Formula & Space group & Case & Theory & Remark & Work function [eV] \\
\hline
Y3AlSe2 & - & (001)-cut slab, about 13 Å thick (on the ordered crystal's own axes), with La for the outermost Y & optPBE-vdW & doubtful & 2.8 \\
Pt4Au & - & (101)-cut slab, about 10 Å thick ({531} on the underlying cubic axes) & PBEsol & - & 5.3 \\
SrPdSb & - & (11-20)-cut slab, about 9 Å thick (on the ordered crystal's own axes) & r²SCAN & - & 3.9 \\
Ba5Sr4Mg & #123 & (1 1 0) surface plane, 12.3 Å film & LDA & - & 2.6 \\
Hf2GaC & #166 & (11-20) surface plane, 8.1 Å film & rev-vdW-DF2 & - & 3.5 \\
Ta3Mo & - & (100) film, about 9 Å thick ({110} on the underlying cubic axes), with W for the outermost Mo & HSE06 & - & 4.9 \\
BaFeP & #129 & (1 0 0) surface plane, 9.5 Å film & TM & - & 2.7 \\
Ti6Ni2N & #12 & (1 0 0) surface plane, 20.1 Å film & LDA & - & 4.6 \\
ZrTiSiGe & Pm & (010) surface, 5.5 Å film & vdW-DF3-opt2 & - & 4.1 \\
TiNbVIr & #216 & (1 1 0) surface plane, 8.7 Å film & r²SCAN & - & 4.5 \\
Ag3Al7 & - & (110)-cut slab, about 12 Å thick ({551} on the underlying cubic axes), with Sn for the outermost Al & r²SCAN & - & 4.3 \\
La2Pd2In & #127 & (1 0 0) surface plane, 11.7 Å film & MVS & - & 2.7 \\
MgYPt2 & #225 & (1 1 0) surface plane, 7.0 Å film & HSE06 & doubtful & 3.7 \\
BaRh2In & #194 & (10-10) surface plane, 4.0 Å film & optB88-vdW & - & 2.3 \\
ordered Ba0.5Sr0.5Au2 & - & (100)-cut slab, about 7 Å thick ({11-20} on the underlying hexagonal axes), with Ag for the outermost Au & r²SCAN & - & 3.2 \\
LiTl2TiCl6 & #164 & (10-10) surface plane, 11.9 Å film & PBEsol & - & 4.1 \\
ScZrN2 & #166 & (11-20) surface plane, 4.8 Å film & WC & - & 2.1 \\
IrB & - & (100) film, about 8 Å thick & PBEsol & - & 5.2 \\
Ag2Al3 & #166 & (10-11) surface plane, 7.6 Å film & r2SCAN+D4 & - & 4.3 \\
WAlN2 & #156 & (11-20) surface plane, 7.5 Å film & r²SCAN & - & 3.7 \\
WPt2Ni2 & #12 & (1 0 0) surface plane, 9.0 Å film & PBEsol & - & 5.1 \\
Sc2InN3 & #15 & (0 1 0) surface plane, 4.8 Å film & GAM & - & 4.1 \\
ThFe2Ge2 & #139 & (1 0 1) surface plane, 3.8 Å film & rVV10 & - & 4.7 \\
Ba8Ca & #139 & (1 1 0) surface plane, 9.0 Å film & PBEsol & - & 2.4 \\
ordered Hf0.75Ti0.25P & - & (11-20)-cut slab, about 7 Å thick & HSEsol & - & 4.1 \\
Ba2PdAu6Si & R-3m & (11-20) surface, 9.9 Å film & r²SCAN & - & 4.0 \\
rhombohedral Ni3Se2 & R32 & (0001) surface, 14.2 Å film & LDA & - & 5.3 \\
TbIr2Si2 & P4/nmm & (100) surface, 6.1 Å film & PBEsol & - & 4.2 \\
RhInBi & #216 & (1 1 0) surface plane, 6.8 Å film & r2SCAN+SOC & - & 4.3 \\
Ba2Sc2Sb2P & I4/mmm & (100) surface, 4.9 Å film & r²SCAN & - & 2.2 \\
TiV & #129 & (0 0 1) surface plane, 6.4 Å film & HISS & - & 3.2 \\
ZrNb2Mo & #123 & (1 1 0) surface plane, 9.1 Å film & HSE06 & - & 4.3 \\